DFT results

Calculations on NiTiTe₄ (nickel titanium telluride) (P2/m) with r2SCAN+rVV10 yield a volume per atom of 25.6 Å³/atom. Calculations on MgFe₂Ni₃Sb₃ (magnesium iron nickel antimonide) (P6₃mc) with r²SCAN yield a volume per atom of 17.6 Å³/atom. With r²SCAN, we obtain for ordered W₄.₇₅Mo₀.₂₅Si (P4/mmm) a volume per atom of 15.3 Å³/atom. With r²SCAN, we obtain for Fe₃Rh₅Si₂ (iron rhodium silicide) (P4/mbm) a volume per atom of 13.8 Å³/atom. Calculations on La₂HfO₄ (lanthanum hafnium oxide) (I4/mmm) with r²SCAN yield a volume per atom of 16.7 Å³/atom. Calculations on zinc zirconate (ZnZrO₃) (C2/m) with r²SCAN yield a volume per atom of 12.5 Å³/atom. Calculations on YZnGaO₄ (yttrium zinc gallium oxide) (P-1) with r²SCAN yield a volume per atom of 12.3 Å³/atom. With r2SCAN+rVV10, we obtain for La₂VTe₅ (lanthanum vanadium telluride) (P4/mmm) a volume per atom of 30.3 Å³/atom. Calculations on LiMn₂Zn intermetallic (F-43m) with r²SCAN yield a volume per atom of 14.2 Å³/atom. Calculations on Fe₃GaSb₂ (iron gallium antimonide) (P6/mmm) with r²SCAN yield a volume per atom of 17.7 Å³/atom. With r²SCAN, we obtain for Re₃CN (R3m) a volume per atom of 10.9 Å³/atom. Calculations on Ti7B10C2 (P-6m2) with r²SCAN yield a volume per atom of 8.9 Å³/atom.